TlFe(CO3)(SeO3) (R3) by r2SCAN+U+rVV10 -> calculated band gap 2.09 eV
Ca4As2O (I-42d) by HSE -> calculated band gap 1.53 eV
Ag32OsO2(N2SO2)7N2 (P1) by r2SCANh -> calculated band gap 1.40 eV
calcium copper phosphide (CaCu4P2) (P42/mnm) by r²SCAN -> calculated band gap 0.00 eV